Computed values

overall reaction 5 Ti(C6H6)2(g) + 3 SiCl4(g) + 6 H2(g) ⟶ Ti5Si3(s) + 10 C6H6(g) + 12 HCl(g) | CCSD(T) with measured sublimation enthalpies and rev-vdW-DF2's formation energy of the solid | reaction enthalpy at 298 K 3.40 eV
the reaction Pt(CH3)3Cp(g) + 71/4 O3(g) → Pt(s) + 8 CO2(g) + 21/4 H2(g) + 71/4 O2(g) + 7/4 H2O(g) | ωB97M-V with measured sublimation enthalpies (remark: this method missed its lab check) | reaction enthalpy at 298 K -72.38 eV
reaction 31 NiCp(NO)(g) + 31 SiHCl3(g) + 105 H2(g) → Ni31Si12(s) + 31 CpH(g) + 19 SiCl2(g) + 55 HCl(g) + 31 NH3(g) + 31 H2O(g) | ωB97M-V with measured sublimation enthalpies and rev-vdW-DF2's formation energy of the solid (remark: this method missed its lab check) | reaction enthalpy at 298 K -92.10 eV
reaction 2 Ni(dmap)2(g) + SiH2I2(g) → Ni2Si(s) + 2 Hdmap(g) + 2 CH3N(CH3)CH2C(CH3)O(g) + H2(g) + I2(g), Hdmap: 1-dimethylamino-2-propanol, dmap: 1-dimethylamino-2-propoxide | ωB97M(2) with measured sublimation enthalpies and rev-vdW-DF2's formation energy of the solid (remark: the same calculation in ωB97M-V missed its lab check) | reaction enthalpy at 298 K 1.44 eV
reaction MoOCl4(g) + Si2Cl6(g) + 6 H2(g) → MoSi2(s) + 10 HCl(g) + H2O(g) | ωB97M(2) with measured sublimation enthalpies and rev-vdW-DF2's formation energy of the solid (remark: the same calculation in ωB97M-V missed its lab check) | reaction enthalpy at 298 K 2.36 eV
reaction Ti(N(CH3)2)3Cp(g) + [AlI3]2(g) + 3 H2(g) → TiAl(s) + AlCp(g) + 3/2 HN(CH3)2(g) + 3/2 CH3NCH2(g) + 6 HI(g) | ωB97M(2) with measured sublimation enthalpies and rev-vdW-DF2's formation energy of the solid (remark: the same calculation in ωB97M-V missed its lab check) | reaction enthalpy at 298 K 10.38 eV
reaction Co(iPr-amd)2(g) + 2 SiH4(g) → CoSi2(s) + 2 CH3CH(CH3)NC(CH3)NC(CH3)CH3(g) + 5 H2(g), iPr-amd: N,N'-diisopropylacetamidinate | ωB97M(2) with measured sublimation enthalpies and rev-vdW-DF2's formation energy of the solid (remark: the same calculation in ωB97M-V missed its lab check) | reaction enthalpy at 298 K -0.57 eV
reaction Rh(C2H4)2(acac)(g) + 1/2 CH3OH(g) → Rh(s) + Hacac(g) + 2 C2H4(g) + 1/2 HCHO(g), Hacac: acetylacetone (enol), acac: acetylacetonate | ωB97M-V with measured sublimation enthalpies (remark: this method missed its lab check) | reaction enthalpy at 298 K -0.16 eV
reaction Ni(CH2CHCH2)Cp(g) + AlI3(g) → NiAl(s) + CpH(g) + 1/2 CH2CHCHCH2(g) + 1/2 C2H2(g) + 3/2 I2(g) | ωB97M-V with measured sublimation enthalpies and rev-vdW-DF2's formation energy of the solid (remark: this method missed its lab check) | reaction enthalpy at 298 K 1.86 eV
TaBr5(g) + 9/2 SiH2Cl2(g) → TaSi2(s) + 5/2 SiBr2(g) + 9 HCl(g) | ωB97M(2) with measured sublimation enthalpies and rev-vdW-DF2's formation energy of the solid (remark: the same calculation in ωB97M-V missed its lab check) | reaction enthalpy at 298 K 8.93 eV
reaction Cu(hfac)(cod)(g) + 1/2 [AlCl3]2(g) + 10 H2(g) → CuAl(s) + cod(g) + CH3CCH(g) + C2H4(g) + 3 HCl(g) + 2 H2O(g) + 6 HF(g), cod: 1,5-cyclooctadiene, hfac: hexafluoroacetylacetonate | ωB97M(2) with measured sublimation enthalpies and rev-vdW-DF2's formation energy of the solid (remark: the same calculation in ωB97M-V missed its lab check) | reaction enthalpy at 298 K 1.00 eV
reaction Co(acac)3(g) + 3/2 SiH3Cl(g) → CoSi(s) + 21/8 CH3CHCHC(CH3)O(g) + 1/2 SiHCl3(g) + 3/2 CO2(g) + 3/8 CO(g) + 2 H2(g), acac: acetylacetonate | ωB97M-V with measured sublimation enthalpies and rev-vdW-DF2's formation energy of the solid (remark: this method missed its lab check) | reaction enthalpy at 298 K -0.15 eV
the reaction 1/2 [Cu(iPr-amd)]2(g) + 1/2 N2O(g) → Cu(s) + CH3CH(CH3)NC(CH3)NC(CH3)CH3(g) + 1/2 N2(g) + 1/2 H2O(g), iPr-amd: N,N'-diisopropylacetamidinate | ωB97M-V with measured sublimation enthalpies (remark: this method missed its lab check) | reaction enthalpy at 298 K -1.22 eV
reaction Ir(cod)Cp(g) + 23/5 N2H4(g) → Ir(s) + 46/5 HCN(g) + 11/2 H2(g) + 19/5 CH4(g), cod: 1,5-cyclooctadiene | CCSD(T) with measured sublimation enthalpies | reaction enthalpy at 298 K 2.84 eV
reaction 2 WOF4(g) + B2H6(g) → W(s) + WO2F2(g) + 2 BF3(g) + 3 H2(g) | ωB97M-V with measured sublimation enthalpies (remark: this method missed its lab check) | reaction enthalpy at 298 K -4.20 eV
reaction Ti(CH3CH(CH3)O)4(g) + 9/2 [AlH(CH3)2]2(g) → Al3Ti(s) + 6 AlH2(CH3)(g) + 4 CH3C(CH3)O(g) + 4 CH3CHCH2(g) + 13/2 H2(g) | ωB97M-V with measured sublimation enthalpies and rev-vdW-DF2's formation energy of the solid (remark: this method missed its lab check) | reaction enthalpy at 298 K 16.08 eV
the reaction Ti(CH3)2Cp2(g) + 31/3 SiH2Cl2(g) → TiSi2(s) + 25/3 SiCl2(g) + 6 C2H4(g) + 13/3 H2(g) + 4 HCl(g) | ωB97M(2) with measured sublimation enthalpies and rev-vdW-DF2's formation energy of the solid (remark: the same calculation in ωB97M-V missed its lab check) | reaction enthalpy at 298 K 16.58 eV
reaction Co(Me-amd)2(g) + 4 Zn(C2H5)2(g) → Co(s) + 4 Zn(g) + 10 C2H4(g) + 4 HCN(g) + 7 H2(g), Me-amd: N,N'-dimethylacetamidinate | ωB97M-V with measured sublimation enthalpies (remark: this method missed its lab check) | reaction enthalpy at 298 K 13.55 eV
reaction Ni(iPr-amd)2(g) + 1/3 Si3H8(g) → NiSi(s) + 2 CH3CH(CH3)NCHCH3(g) + 4/3 CH3CCH(g) + 2 HCN(g) + 11/3 H2(g), iPr-amd: N,N'-diisopropylacetamidinate | ωB97M(2) with measured sublimation enthalpies and rev-vdW-DF2's formation energy of the solid (remark: the same calculation in ωB97M-V missed its lab check) | reaction enthalpy at 298 K 4.63 eV
reaction Ni(tmeda)Cl2(g) + 1/5 (CH3)3CNH2(g) → Ni(s) + 4/5 tmeda(g) + 7/10 C2H4(g) + 3/5 HCN(g) + 2 HCl(g), tmeda: tetramethylethylenediamine | ωB97M(2) with measured sublimation enthalpies (remark: the same calculation in ωB97M-V missed its lab check) | reaction enthalpy at 298 K 3.02 eV
reaction Sc(Me-amd)Cp2(g) + 3/2 SiCl4(g) → ScSi(s) + 1/2 SiCl2(g) + 7 C2H2(g) + N2(g) + 5 HCl(g), Me-amd: N,N'-dimethylacetamidinate | ωB97M-V with measured sublimation enthalpies and rev-vdW-DF2's formation energy of the solid (remark: this method missed its lab check) | reaction enthalpy at 298 K 21.58 eV
the reaction Ru(CH2CHCHCH2)(PhEt)(g) + 2 CH3OH(g) → Ru(s) + 6 C2H4(g) + 2 CO(g), PhEt: ethylbenzene | ωB97M-V with measured sublimation enthalpies (remark: this method missed its lab check) | reaction enthalpy at 298 K 2.71 eV
reaction NbCp(CO)4(g) + 10/3 SiH2I2(g) → NbSi2(s) + 5/3 CH3CCH(g) + 4/3 SiI2(g) + 4 CO(g) + 1/2 H2(g) + 4 HI(g) | ωB97M-V with measured sublimation enthalpies and rev-vdW-DF2's formation energy of the solid (remark: this method missed its lab check) | reaction enthalpy at 298 K 6.24 eV
reaction Sc(MeCp)3(g) + 3 Al(CH3)3(g) → Al3Sc(s) + 3 cyclo[C(CH2)CHCHCHCH](g) + 9/2 C2H4(g) + 6 H2(g) | CCSD(T) with measured sublimation enthalpies and rev-vdW-DF2's formation energy of the solid | reaction enthalpy at 298 K 9.57 eV